crystal  case  theory  remark  Bader charge on Ti in the ground state [e]
bare rutile TiO2(110)  surface Ti atom (bonded to 4 O, and to 2 F of the adsorbate; 1.2 Å below the adsorbate-free surface's top heavy atom; Ti-O 1.82 to 2.00 Å, Ti-adsorbate F 1.87 to 2.13 Å) beside reacted MoF6 (split into F4MoO (with O from the slab, on O and Ti) and 2 × F (on Ti)), coverage 0.87 per nm²  r2SCAN on r2SCAN+rVV10 geometries  other products may be lower  2.36